Computed values

## Zr$_{3}$Mo$_{2}$Si$_{3}$C(21-30) surface (P6$_{3}$/mcm, No. 193)
r2SCAN meta-GGA results
work function φ: 4.5 eV